HSEsol run on YNiAl3 [Pnma], (001) surface, 15.8 Å film finished: work function = 3.0 eV
HSE06 run on SrRhAs [P63/mmc, No. 194], neutral arsenic self-interstitial (As_i), 24 atoms/cell finished: electronic DOS in a window of about ±0.4 eV centered on the Fermi energy = 0.462 states/eV per atom
r²SCAN run on InAl4AsSb2P2 [Imm2, No. 44] finished: E_form = -0.4 eV/atom
PBEsol run on TiPd4 [I4/m, No. 87], (001) face, 7.7 Å thin film finished: electronic DOS in a window of about ±0.2 eV centered on the Fermi energy = 0.748 states/eV per atom
r²SCAN run on TlAt (thallium(I) astatide) [Fm-3m, No. 225], (001) face, 3.5 Å thin film finished: E_vac − E_CBM = 2.6 eV
PBEsol run on GdF3 (gadolinium(III) fluoride) [Pnma, No. 62], (100) face, 9.8 Å thin film finished: maximum local spin moment = 6.885 μ_B
PBEsol run on Au2AgZn [P4/mmm], neutral N interstitial, 32-atom cell finished: electronic DOS in a window of about ±0.4 eV centered on the Fermi energy = 0.241 states/eV per atom
r²SCAN run on MgBeZn2O4 [I-42m, No. 121], (100) face, 4.4 Å thin film finished: surface energy per unit area = 2.9 J/m^2
PBEsol run on Sc5Sb4Te [I4/mmm, No. 139] finished: volume per atom = 24 Å^3/atom
r²SCAN run on AgInTe2 [I-42d], P substituting for Ag, 12.5% P finished: c-axis lattice parameter = 12.75 Å, mean distance between the dopant and its 4 nearest neighbours = 2.958 Å, lattice volume change on a per-atom basis = 0.066 %
HSE06 run on bixbyite lanthanum sesquioxide (remark: doubtful: it includes the strain energy of another functional's geometry) finished: E_form = -3.6 eV/atom [measured: La2O3 (A-type, P-3m1): formation enthalpy -1793.7 kJ/mol (298 K)]
SG4 run on Pd5Te2 [C2/m], (100) surface, 12.4 Å film (remark: doubtful: the cells may differ in a second way, such as a distortion that only some of them made, so their differences needn't come from the stated change) finished: work function = 4.7 eV
vdW-DF2 run on La8Al2Sb2Se3S [C2/m, No. 12] finished: electronic DOS in a window of about ±0.4 eV centered on the Fermi energy = 0.630 states/eV per atom
LDA run on Pb3CdS2Se2 [R-3m, No. 166], (10-10) face, 3.6 Å thin film finished: E_vac − E_CBM = 4.6 eV
SevenNet-0 (machine-learned potential) run on Nb5Te4 [I4/m, No. 87], lutetium replacing niobium (Lu_Nb) (7-fold site), substituted fraction x = 1/15 finished: substitution energy = -0.9 eV
HSE06 run on NbRh5In4 [P4/mmm, No. 123] finished: electronic DOS in a window of about ±0.2 eV centered on the Fermi energy = 0.403 states/eV per atom
rVV10 run on NbSe2IBr [P-1, No. 2], tellurium replacing iodine (Te_I), substituted fraction x = 1/6 finished: total magnetization of the cell = 1 μ_B, maximum local spin moment = 0.274 μ_B
PBEsol run on Zr3NbC2N2 [R-3m, No. 166], (11-20) face, 4.8 Å thin film finished: surface energy per unit area = 3.3 J/m^2
PET-OMat-S (machine-learned potential) run on Hf2NiSi3 [Fmmm, No. 69] finished: E_form = -0.7 eV/atom
MACE-MPA-0+D3(BJ) (machine-learned potential) run on Sc3Cd2InO8 [Cm, No. 8] finished: E_form = -2.6 eV/atom
r²SCAN run on NiCu4 [I4/mmm, No. 139], (101) face, 5.0 Å thin film finished: theoretical E_gap = 0.0 eV [measured: bulk Cu0.8Ni0.2 (alloy): band gap 0 eV (metallic, no gap)]
HSE06 run on Ta3Ni2 [I4/mmm, No. 139] finished: electronic DOS in a window of about ±0.2 eV centered on the Fermi energy = 0.575 states/eV per atom
PBEsol run on PbSn2HgTe4 [Pmmm], Cu substituting for Sn, 1 in 8 finished: substitution energy = 1.2 eV
LDA run on BiInTe3 [P-1, No. 2], neutral bismuth-on-tellurium antisite defect (Bi_Te) (next to 3 Bi), 30 atoms/cell finished: theoretical highest occupied to lowest unoccupied eigenvalue gap = 0.000 eV